Fe2Pd3Au (110) in P4/mmm, No. 123 (5.8 Å film) was studied in PET-OMat-S (machine-learned potential), where its surface energy γ equals 1.54 J/m^2.
SrMg3Cu (001) in P21/m, No. 11 (13.7 Å film) was studied in HISS (remark: doubtful: it includes the strain energy of another functional's geometry), where its surface energy γ equals 0.71 J/m^2.